First-principles data

Q: What does r2SCAN + spin-orbit coupling give for Li4Ba3Sn8 (space group #12) (remark: The undoped crystal's own electrons and holes change the coefficient by 10 μV/K or more up to 10²⁰ per cm³ at 300 K, up to 10²¹ at 600 K and up to 10²¹ at 900 K, and the second set's often at heavier doping and lower temperature too. Those values, of which some even have their sign reversed, hang on the overlap, and on giving electrons and holes the same relaxation time. r2SCAN can close a real gap. HSE06 gives these bands no gap)?
A: The intrinsic carrier conc. (T = 300 K) is 3e+20 per cm³, the intrinsic carrier conc. (T = 600 K) is 3.4e+20 per cm³ and the intrinsic carrier conc. (T = 900 K) is 4.2e+20 per cm³.

Task: estimate the r2SCAN + spin-orbit coupling result for In7AlAs8 (space group F-43m) (remark: The undoped crystal's own electrons and holes change the coefficient by 10 μV/K or more up to 10¹⁸ per cm³ at 600 K and up to 10¹⁹ at 900 K, and the second set's often at heavier doping and lower temperature too. Those values, of which some even have their sign reversed, hang on the gap, and on giving electrons and holes the same relaxation time. r2SCAN usually makes a gap too narrow. HSE06 gives these bands a gap of 0.63 eV).
Answer: intrinsic carrier conc. (T = 300 K) 2.9e+15 per cm³, intrinsic carrier conc. (T = 600 K) 2.1e+17 per cm³ and intrinsic carrier conc. (T = 900 K) 1.2e+18 per cm³

Q: What does HSE06 + spin-orbit coupling give for TiIrZnAl (space group F-43m)?
A: The intrinsic carrier conc. (T = 600 K) is 3.1e+17 per cm³ and the intrinsic carrier conc. (T = 900 K) is 6.2e+18 per cm³.

Task: estimate the HSE06 + spin-orbit coupling result for tetradymite-type Bi2Te2Se.
Answer: intrinsic carrier conc. (T = 300 K) 8.1e+16 per cm³, intrinsic carrier conc. (T = 600 K) 3e+18 per cm³ and intrinsic carrier conc. (T = 900 K) 1.3e+19 per cm³

Task: estimate the HSE06 + spin-orbit coupling result for BaAg2GeTe3S (space group P1).
Answer: intrinsic carrier conc. (T = 300 K) 3e+13 per cm³, intrinsic carrier conc. (T = 600 K) 4.5e+16 per cm³ and intrinsic carrier conc. (T = 900 K) 7e+17 per cm³

Task: estimate the r2SCAN + spin-orbit coupling result for Mg2ZnCrN4 (space group #121) (remark: The undoped crystal's own electrons and holes change the coefficient by 10 μV/K or more up to 10¹⁹ per cm³ at 900 K, and the second set's often at heavier doping and lower temperature too. Those values hang on the gap, and on giving electrons and holes the same relaxation time. r2SCAN usually makes a gap too narrow. HSE06 gives these bands a gap of 1.91 eV).
Answer: intrinsic carrier conc. (T = 600 K) 1.1e+16 per cm³ and intrinsic carrier conc. (T = 900 K) 6.5e+17 per cm³

Task: estimate the r2SCAN + spin-orbit coupling result for CdIn2Se4 (space group #121).
Answer: intrinsic carrier conc. (T = 600 K) 2.7e+14 per cm³ and intrinsic carrier conc. (T = 900 K) 2.4e+16 per cm³

Q: What does HSE06 + spin-orbit coupling give for Cu2ZrTeSeS (space group #12)?
A: The intrinsic carrier conc. (T = 600 K) is 5.6e+16 per cm³ and the intrinsic carrier conc. (T = 900 K) is 1e+18 per cm³.

Q: What does r2SCAN + spin-orbit coupling give for Cu2CdSiTe2S2 (space group #42) (remark: The undoped crystal's own electrons and holes change the coefficient by 10 μV/K or more up to 10¹⁸ per cm³ at 600 K and up to 10¹⁹ at 900 K, and the second set's often at heavier doping and lower temperature too. Those values, of which some even have their sign reversed, hang on the gap, and on giving electrons and holes the same relaxation time. r2SCAN usually makes a gap too narrow. HSE06 gives these bands a gap of 1.14 eV)?
A: The intrinsic carrier conc. (T = 600 K) is 1e+17 per cm³ and the intrinsic carrier conc. (T = 900 K) is 1.8e+18 per cm³.

Q: What does HSE06 + spin-orbit coupling give for BiInS3 (space group #11)?
A: The intrinsic carrier conc. (T = 900 K) is 3e+16 per cm³.

Q: What does HSE06 + spin-orbit coupling give for Ir2Se3 (space group #167)?
A: The intrinsic carrier conc. (T = 600 K) is 3.3e+15 per cm³ and the intrinsic carrier conc. (T = 900 K) is 2.6e+17 per cm³.

Task: estimate the r2SCAN + spin-orbit coupling result for CdSiAsP (space group #9).
Answer: intrinsic carrier conc. (T = 900 K) 5.9e+15 per cm³

Q: What does r2SCAN + spin-orbit coupling give for Ca4Hf4O11 (space group #6) (remark: The undoped crystal's own electrons and holes change the coefficient by 10 μV/K or more up to 10¹⁸ per cm³ at 900 K, and the second set's often at heavier doping and lower temperature too. Those values hang on the gap, and on giving electrons and holes the same relaxation time. r2SCAN usually makes a gap too narrow. HSE06 gives these bands a gap of 1.52 eV)?
A: The intrinsic carrier conc. (T = 600 K) is 8.7e+15 per cm³ and the intrinsic carrier conc. (T = 900 K) is 3.9e+17 per cm³.

Q: What does r2SCAN + spin-orbit coupling give for ordered ZnSiSb0.5As1.5 (space group #5) (remark: The undoped crystal's own electrons and holes change the coefficient by 10 μV/K or more up to 10¹⁸ per cm³ at 900 K, and the second set's often at heavier doping and lower temperature too. Those values hang on the gap, and on giving electrons and holes the same relaxation time. r2SCAN usually makes a gap too narrow. HSE06 gives these bands a gap of 1.29 eV)?
A: The intrinsic carrier conc. (T = 600 K) is 1.4e+15 per cm³ and the intrinsic carrier conc. (T = 900 K) is 8.8e+16 per cm³.

Q: What does HSE06 + spin-orbit coupling give for CoP2 (space group #14)?
A: The intrinsic carrier conc. (T = 600 K) is 9.1e+16 per cm³ and the intrinsic carrier conc. (T = 900 K) is 2.4e+18 per cm³.

Task: estimate the HSE06 + spin-orbit coupling result for K3AuO (space group #221).
Answer: intrinsic carrier conc. (T = 900 K) 7.8e+16 per cm³

Q: What does r2SCAN + spin-orbit coupling give for ordered CuGaSe0.5S1.5 (space group #5) (remark: The undoped crystal's own electrons and holes change the coefficient by 10 μV/K or more up to 10¹⁸ per cm³ at 900 K, and the second set's often at heavier doping and lower temperature too. Those values hang on the gap, and on giving electrons and holes the same relaxation time. r2SCAN usually makes a gap too narrow. HSE06 gives these bands a gap of 1.93 eV)?
A: The intrinsic carrier conc. (T = 600 K) is 7e+14 per cm³ and the intrinsic carrier conc. (T = 900 K) is 5.2e+16 per cm³.

Task: estimate the HSE06 + spin-orbit coupling result for Y4C7 (space group #14).
Answer: intrinsic carrier conc. (T = 300 K) 1.6e+16 per cm³, intrinsic carrier conc. (T = 600 K) 1.1e+18 per cm³ and intrinsic carrier conc. (T = 900 K) 6.2e+18 per cm³

Q: What does r2SCAN + spin-orbit coupling give for zinc-blende ZnPo (remark: The undoped crystal's own electrons and holes change the coefficient by 10 μV/K or more up to 10¹⁹ per cm³ at 300 K, up to 10¹⁹ at 600 K and up to 10²⁰ at 900 K, and the second set's often at heavier doping and lower temperature too. Those values, of which some even have their sign reversed, hang on the gap, and on giving electrons and holes the same relaxation time. r2SCAN can close a real gap. HSE06 gives these bands no gap)?
A: The intrinsic carrier conc. (T = 300 K) is 1.2e+18 per cm³, the intrinsic carrier conc. (T = 600 K) is 3.9e+18 per cm³ and the intrinsic carrier conc. (T = 900 K) is 8.3e+18 per cm³.

Q: What does HSE06 + spin-orbit coupling give for CuIn3P2Te2 (space group #115)?
A: The intrinsic carrier conc. (T = 600 K) is 1e+16 per cm³ and the intrinsic carrier conc. (T = 900 K) is 2.2e+17 per cm³.

Q: What does r2SCAN + spin-orbit coupling give for CaMgGe (space group #189) (remark: The undoped crystal's own electrons and holes change the coefficient by 10 μV/K or more up to 10¹⁸ per cm³ at 300 K, up to 10¹⁹ at 600 K and up to 10²⁰ at 900 K, and the second set's often at heavier doping and lower temperature too. Those values, of which some even have their sign reversed, hang on the gap, and on giving electrons and holes the same relaxation time. r2SCAN usually makes a gap too narrow. HSE06 gives these bands a gap of 0.24 eV)?
A: The intrinsic carrier conc. (T = 300 K) is 5e+17 per cm³, the intrinsic carrier conc. (T = 600 K) is 3.8e+18 per cm³ and the intrinsic carrier conc. (T = 900 K) is 1.3e+19 per cm³.

Task: estimate the HSE06 + spin-orbit coupling result for RbYTe2 (space group P63/mmc).
Answer: intrinsic carrier conc. (T = 900 K) 2.2e+15 per cm³

Q: What does HSE06 + spin-orbit coupling give for WAl5 (space group #182)?
A: The intrinsic carrier conc. (T = 300 K) is 2.9e+21 per cm³, the intrinsic carrier conc. (T = 600 K) is 2.9e+21 per cm³ and the intrinsic carrier conc. (T = 900 K) is 2.9e+21 per cm³.

Q: What does r2SCAN + spin-orbit coupling give for Ba2Mg2Sb3 (space group #12) (remark: The undoped crystal's own electrons and holes change the coefficient by 10 μV/K or more up to 10¹⁸ per cm³ at 600 K and up to 10¹⁹ at 900 K, and the second set's often at heavier doping and lower temperature too. Those values hang on the gap, and on giving electrons and holes the same relaxation time. r2SCAN usually makes a gap too narrow. HSE06 gives these bands a gap of 0.68 eV)?
A: The intrinsic carrier conc. (T = 300 K) is 3.7e+15 per cm³, the intrinsic carrier conc. (T = 600 K) is 9.6e+17 per cm³ and the intrinsic carrier conc. (T = 900 K) is 7.9e+18 per cm³.

Task: estimate the HSE06 + spin-orbit coupling result for YSe2 (space group P21/c).
Answer: intrinsic carrier conc. (T = 300 K) 5e+14 per cm³, intrinsic carrier conc. (T = 600 K) 2.5e+17 per cm³ and intrinsic carrier conc. (T = 900 K) 2.5e+18 per cm³

Task: estimate the r2SCAN + spin-orbit coupling result for perovskite CaHfS3.
Answer: intrinsic carrier conc. (T = 900 K) 1.7e+15 per cm³

Q: What does r2SCAN + spin-orbit coupling give for BaCu2GeS4 (space group P3121)?
A: The intrinsic carrier conc. (T = 900 K) is 1.8e+16 per cm³.

Task: estimate the r2SCAN + spin-orbit coupling result for hexagonal BaZrSe3 (space group #194) (remark: The undoped crystal's own electrons and holes change the coefficient by 10 μV/K or more up to 10¹⁹ per cm³ at 300 K, up to 10²⁰ at 600 K and up to 10²⁰ at 900 K, and the second set's often at heavier doping and lower temperature too. Those values hang on the gap, and on giving electrons and holes the same relaxation time. r2SCAN can close a real gap. HSE06 gives these bands a gap of 0.02 eV).
Answer: intrinsic carrier conc. (T = 300 K) 1.2e+19 per cm³, intrinsic carrier conc. (T = 600 K) 5e+19 per cm³ and intrinsic carrier conc. (T = 900 K) 1.2e+20 per cm³

Q: What does r2SCAN + spin-orbit coupling give for Ge2S3 (space group #62) (remark: The undoped crystal's own electrons and holes change the coefficient by 10 μV/K or more up to 10¹⁹ per cm³ at 600 K and up to 10¹⁹ at 900 K, and the second set's often at heavier doping and lower temperature too. Those values, of which some even have their sign reversed, hang on the gap, and on giving electrons and holes the same relaxation time. r2SCAN usually makes a gap too narrow. HSE06 gives these bands a gap of 0.99 eV)?
A: The intrinsic carrier conc. (T = 300 K) is 1.3e+15 per cm³, the intrinsic carrier conc. (T = 600 K) is 7.9e+17 per cm³ and the intrinsic carrier conc. (T = 900 K) is 8.8e+18 per cm³.

Q: What does r2SCAN + spin-orbit coupling give for LuAsSe (space group Pnma) (remark: The undoped crystal's own electrons and holes change the coefficient by 10 μV/K or more up to 10¹⁹ per cm³ at 300 K, up to 10²⁰ at 600 K and up to 10²⁰ at 900 K, and the second set's often at heavier doping and lower temperature too. Those values, of which some even have their sign reversed, hang on the gap, and on giving electrons and holes the same relaxation time. r2SCAN usually makes a gap too narrow)?
A: The intrinsic carrier conc. (T = 300 K) is 4.9e+18 per cm³, the intrinsic carrier conc. (T = 600 K) is 2.5e+19 per cm³ and the intrinsic carrier conc. (T = 900 K) is 6.9e+19 per cm³.

Q: What does r2SCAN + spin-orbit coupling give for SrAg2SnSe2S2 (space group #5) (remark: The undoped crystal's own electrons and holes change the coefficient by 10 μV/K or more up to 10¹⁸ per cm³ at 600 K and up to 10¹⁹ at 900 K, and the second set's often at heavier doping and lower temperature too. Those values hang on the gap, and on giving electrons and holes the same relaxation time. r2SCAN usually makes a gap too narrow. HSE06 gives these bands a gap of 0.83 eV)?
A: The intrinsic carrier conc. (T = 300 K) is 4.5e+15 per cm³, the intrinsic carrier conc. (T = 600 K) is 4.7e+17 per cm³ and the intrinsic carrier conc. (T = 900 K) is 3.1e+18 per cm³.

Q: What does HSE06 + spin-orbit coupling give for Mg2TiRh5B2 (space group #127)?
A: The intrinsic carrier conc. (T = 300 K) is 3.8e+21 per cm³, the intrinsic carrier conc. (T = 600 K) is 3.9e+21 per cm³ and the intrinsic carrier conc. (T = 900 K) is 3.9e+21 per cm³.